DFT results

Crystal  Symmetry  Theory  Remark  Static dielectric constant
KNa2VSe4  I-42m  PBEsol  doubtful  11.7
BaSr3O3  R3m  N12  doubtful  21.6